DFT results

Task: estimate the DFT-PBE result for ordered In0.25Al0.75P0.5As0.5 [Pm, no. 6] (+2.4% biaxial strain in the (001) plane, other dimensions held) (remark: without LO-TO splitting).
Answer: highest zone-center phonon 368 cm-1

Q: What does DFT-PBE give for LaYTa2O8 [C2] (remark: without LO-TO splitting)?
A: The highest zone-center phonon is 785 cm-1.

Task: estimate the DFT-PBEsol result for In2GaSb3 [Imm2, no. 44] (remark: without LO-TO splitting).
Answer: highest zone-center phonon 205 cm-1

Task: estimate the PET-OMat-S (machine-learned potential) result for ordered Hf0.5Ti0.5Si2 [F222, no. 22] (remark: without LO-TO splitting).
Answer: highest zone-center phonon 384 cm-1